First-principles data

low quartz (silica), Cr at the Si position (Cr_{Si}), charge -2, spin 2, about C2 symmetry, nucleus: Si with 4 O at 1.55 to 1.65 Å, 3.12 Å from the atom with the most spin, mean of 2 alike; HSE06 (remark: the isotropic part lacks core polarization); smallest-magnitude principal value of the ²⁹Si hyperfine tensor -2.86 MHz; middle principal silicon-29 HFC value by magnitude -3.26 MHz; silicon-29 hyperfine interaction along the principal axis of strongest coupling -4.71 MHz
silicon, Ge–Zn complex (Ge_{Si}–Zn_{Si}), charge +1, spin 3/2, about C3v symmetry, nucleus: Si with 4 Si at 2.36 Å, 6.01 Å from the atom with the most spin, mean of 3 alike; HSE06 (remark: the ground state is unsure; probably depends on the cell's size; sensitive to the k-mesh; the isotropic part lacks core polarization); smallest-magnitude principal value of the ²⁹Si hyperfine tensor -1.35 MHz; middle principal silicon-29 HFC value by magnitude -1.36 MHz; silicon-29 hyperfine interaction along the principal axis of strongest coupling -6.27 MHz
beta-silicon nitride, C–P complex (C_{Si}–P_{Si}), charge 0, spin 1/2, about C1 symmetry, nucleus: Si with 4 N at 1.72 to 1.74 Å, 2.52 Å from the atom with the most spin; HSE06 (remark: the isotropic part lacks core polarization); smallest-magnitude principal value of the ²⁹Si hyperfine tensor -67.0 MHz; middle principal silicon-29 HFC value by magnitude -67.1 MHz; silicon-29 hyperfine interaction along the principal axis of strongest coupling -78.6 MHz
zinc-blende Si0.5Ge0.5 in F-43m, vacancy–H complex (Va_{Si}–H_{i}), an ordered alloy, charge -2, spin 1/2, about Cs symmetry, nucleus: Si with 4 Ge at 2.41 to 2.47 Å, 2.47 Å from the atom with the most spin, mean of 2 alike; HSE06 (remark: the isotropic part lacks core polarization); smallest-magnitude principal value of the ²⁹Si hyperfine tensor -47.0 MHz; middle principal silicon-29 HFC value by magnitude -49.1 MHz; silicon-29 hyperfine interaction along the principal axis of strongest coupling -69.5 MHz